First-principles data

trigonal Ru2Co5Ni3 in P3m1, #156
functional: PET-OMat-S (machine-learned potential)
lowest zone-center optical phonon frequency (negative if imaginary): 46.01 cm-1

tetragonal Ti4RuCo4Ni in P4/mmm, #123
functional: PET-OMat-S (machine-learned potential)
lowest zone-center optical phonon frequency (negative if imaginary): 65.64 cm-1

trigonal Sn2Mg2SSe3 in P3m1, #156
functional: PET-OMAD-S (machine-learned potential)
lowest zone-center optical phonon frequency (negative if imaginary): -26.66 cm-1

rhombohedral ordered Cd0.5Zn0.5Te in R3m, #160
functional: PET-OMat-S (machine-learned potential)
lowest zone-center optical phonon frequency (negative if imaginary): 32.82 cm-1

ZrTi2S in Cmcm
functional: GGA-PBEsol
lowest zone-center optical phonon frequency (negative if imaginary): 122.5 cm-1

orthorhombic CdSnMg2O4 in Pmm2, #25
functional: MACE-MPA-0 (machine-learned potential)
lowest zone-center optical phonon frequency (negative if imaginary): 34.90 cm-1

monoclinic NaBiPb2O6 in C2/m, #12
functional: GGA-PBEsol
lowest zone-center optical phonon frequency (negative if imaginary): -74.65 cm-1

Hf2TaW6 in C2/m
functional: PET-OMat-S (machine-learned potential)
lowest zone-center optical phonon frequency (negative if imaginary): 106.7 cm-1

cubic Pb3HgS4 in P-43m, #215
functional: optB88-vdW
lowest zone-center optical phonon frequency (negative if imaginary): -26.11 cm-1

tetragonal HgAl8 in I4/mmm, #139
functional: PET-MAD-S 1.6 (machine-learned potential)
lowest zone-center optical phonon frequency (negative if imaginary): 74.51 cm-1

K3AgH4 in Imm2
functional: PET-OMat-S (machine-learned potential)
lowest zone-center optical phonon frequency (negative if imaginary): -247.8 cm-1

rhombohedral Ga4AlAsN6 in R3, #146
functional: PET-OMat-S+D3(BJ) (machine-learned potential)
lowest zone-center optical phonon frequency (negative if imaginary): -49.48 cm-1